monoclinic TiPd6Al2 (space group C2/m); r²SCAN; absorptive part ε2 of the interband dielectric function averaged from 800 to 2500 nm: 45
orthorhombic Ti3MoIn2 (space group Cmmm); r²SCAN; absorptive part ε2 of the interband dielectric function averaged from 800 to 2500 nm: 32
orthorhombic LaNiCuAl5 (space group Imm2); r²SCAN; absorptive part ε2 of the interband dielectric function averaged from 800 to 2500 nm: 24
monoclinic ScAgAu4 (space group C2/m); r²SCAN; absorptive part ε2 of the interband dielectric function averaged from 800 to 2500 nm: 32
ZrIr2Zn (space group P4/mmm); r²SCAN; absorptive part ε2 of the interband dielectric function averaged from 800 to 2500 nm: 23
tetragonal SrPdIn2Sn (space group I4mm); r²SCAN; absorptive part ε2 of the interband dielectric function averaged from 800 to 2500 nm: 15
monoclinic Sr2PdPt (space group P21/m); r²SCAN; absorptive part ε2 of the interband dielectric function averaged from 800 to 2500 nm: 24
monoclinic Ba2Pt6SnAs (space group C2/m); r²SCAN; absorptive part ε2 of the interband dielectric function averaged from 800 to 2500 nm: 28